Al₆P₃As₂Sb [No. 8] was studied in DSH, where its calculated largest eigenvalue gap in the neighborhood of the Fermi level equals 1.713 eV and its calculated ε(lowest unoccupied) − ε(highest occupied) equals 1.713 eV.
Within hybrid DFT (HSE06), cubic barium difluoride [No. 225] is found to have a calculated largest eigenvalue gap in the neighborhood of the Fermi level of 8.738 eV and a calculated ε(lowest unoccupied) − ε(highest occupied) of 8.738 eV. As measured, it has a band gap of 10.6 eV.
Within DFT (r2SCAN), a neutral Bi-on-Ni antisite (12-fold site) in Ni5GaBi [P4/mmm] (28-atom cell) is found to have an electronic density of states near the Fermi level (within about 0.4 eV) of 0.558 states/eV per atom.
Within hybrid DFT (HSE06), a neutral H interstitial (Hᵢ) in HCrO₂ [No. 9] (supercell size: 32 atoms) is found to have a calculated largest eigenvalue gap in the neighborhood of the Fermi level of 2.441 eV, a calculated ε(lowest unoccupied) − ε(highest occupied) of 0.327 eV, a M_tot per cell of 1 μB and a maximum spin magnetic moment on a single atom of 3.117 μB. As measured, HCrO2 (phase not stated) has an optical gap of 3.0 eV (n-type inner layer of passive film on Cr, pH 8.5 buffer, photocurrent spectroscopy).
A Nb substitutional on W (NbW) (next to 3 S and 3 Te) in Ta₂W₂S₇Te [No. 156] (site fraction 1/8) was studied in r2SCAN+D3(BJ), where its lattice parameter a equals 3.300 Å, its lattice parameter c equals 25.01 Å, its doped-site bond distance d_avg, averaged over the 6 nearest neighbours equals 2.589 Å and its volume change per atom equals 0.580 %.
Within DFT (r2SCAN), the Ca₂LaIr (010) surface [No. 62] (9.6 Å thin film) is found to have a surface formation energy of 0.57 J/m2.
Within hybrid DFT (HSE06), a W substitutional on Ta (WTa) in A15 Ta₃Au (site fraction 1/24) is found to have a substitution energy of 0.57 eV.
A P substitutional on Te (PTe) (8-fold site) in Ni₆GeTe₂ [No. 107] (site fraction 1/8) was studied in r2SCAN+SOC (remark: doubtful: it includes the strain energy of another functional's geometry), where its substitution energy equals -1.20 eV.
C substituting for O in Ba2PtInO6 [Fm-3m] (1 in 24) was studied in hybrid DFT (HSE06) (remark: doubtful: it includes the strain energy of another functional's geometry), where its substitution energy equals 4.43 eV.
LaAg₂Al₂ [No. 129] was studied in PET-MAD-S 1.6 (machine-learned potential) (remark: without LO-TO splitting), where its highest optical phonon frequency at Γ equals 274 cm⁻¹.
the iron metagermanate clinopyroxene (001) surface [No. 15] (10.0 Å thin film) was studied in vdW-DF, where its net magnetization equals 0.80 μB per atom.
A 2D slab of MnTa₂F₁₂ was studied in HSEsol, where its E_vac − E_CBM equals 3.73 eV.
Within DFT (r2SCAN), BaPtAuBiSb [P21/m] is found to have a reflectance (589 nm) of 47.07 %, an index of refraction at 589 nm of 2.899, an absorption index k at 589 nm of 2.589, an index of refraction at 193 nm of 1.417 and an absorption index k at 193 nm of 1.933.
Within DFT (LDA), Hf₄Nb₂C₃N₃ [No. 10] is found to have an electronic density of states near the Fermi level (within about 0.4 eV) of 0.282 states/eV per atom.
Within DFT (r2SCAN), P substituting for C (site 1 of 3) in SnSi5C3Ge3 [Pmm2] (1 in 12) is found to have a substitution energy of -0.73 eV.
the K₂SCl₆ (110) surface [No. 12] (11.1 Å thin film) was studied in hybrid DFT (HSE06), where its calculated min. direct gap equals 3.183 eV.
A neutral vanadium antisite on the Ge site in V₂Mn₄GeSi [No. 123] (supercell size: 32 atoms) was studied in DFT (r2SCAN) (remark: doubtful), where its electronic density of states near the Fermi level (within about 0.4 eV) equals 0.405 states/eV per atom, its spin polarization near the Fermi level equals -92.27 %, its M_tot per cell equals 7.002 μB and its maximum spin magnetic moment on a single atom equals 1.190 μB.
the AgCuZn₂ (100) surface [No. 119] (9.3 Å thin film) was studied in r2SCAN+SOC, where its surface formation energy equals 1.26 J/m2.
Within DD-RSH-CAM, an As substitutional on P (AsP) (site 2 of 2) in α-phosphorus(V) nitride [No. 15] (with 8.33% arsenic) is found to have a calculated largest eigenvalue gap in the neighborhood of the Fermi level of 6.318 eV and a calculated ε(lowest unoccupied) − ε(highest occupied) of 6.318 eV. As measured, P3N5 (amorphous) has an optical gap of 5.1 eV (film, approximate value).
the RhPt₅ (100) surface [No. 65] (7.8 Å thin film) was studied in HSE12, where its work function Φ equals 5.62 eV.
Cs4H3Br [Pmmm] was studied in hybrid DFT (HSE06), where its calculated energy band gap equals 3.52 eV.
the MgHgSe₂ (110) surface [No. 122] (10.6 Å thin film) was studied in DFT (r2SCAN), where its surface formation energy equals 0.36 J/m2.
Within DFT (r2SCAN), the (100) surface of Ba2InO3Br [P4/nmm] (4.2 Å film) is found to have an ionization energy of 5.43 eV.
Y₂NiF₈ [No. 12] was studied in TM, where its maximum spin magnetic moment on a single atom equals 1.748 μB.